RaUO<sub>4</sub> (space group No. 57), temperature: 600
functional: r²SCAN+U
lattice thermal conductivity in its best direction at 600 K by the Boltzmann equation in r2SCAN+U: 1.87 W/(m K)
mean lattice thermal conductivity with one isotope of each element at 600 K by the Boltzmann equation in r2SCAN+U: 1.62 W/(m K)
share of the heat-carrying phonons' scattering that is by four-phonon collisions at 600 K by the Boltzmann equation in r2SCAN+U: 16.0 %
free path beyond which half of the heat is carried at 600 K by the Boltzmann equation in r2SCAN+U: 3.1 nm
lattice thermal conductivity along a at 600 K by the Boltzmann equation in r2SCAN+U: 1.27 W/(m K)
lattice thermal conductivity along b at 600 K by the Boltzmann equation in r2SCAN+U: 1.69 W/(m K)

MgCr2O4 (space group Fd-3m), temperature: 600
functional: r²SCAN+U
remark: without scattering by spins
lattice thermal conductivity in its best direction at 600 K by the Boltzmann equation in r2SCAN+U: 24.11 W/(m K)
mean lattice thermal conductivity with one isotope of each element at 600 K by the Boltzmann equation in r2SCAN+U: 24.42 W/(m K)
lattice thermal conductivity along a at 600 K by the Boltzmann equation in r2SCAN+U: 24.11 W/(m K)
lattice thermal conductivity along b at 600 K by the Boltzmann equation in r2SCAN+U: 24.11 W/(m K)
lattice thermal conductivity along c at 600 K by the Boltzmann equation in r2SCAN+U: 24.11 W/(m K)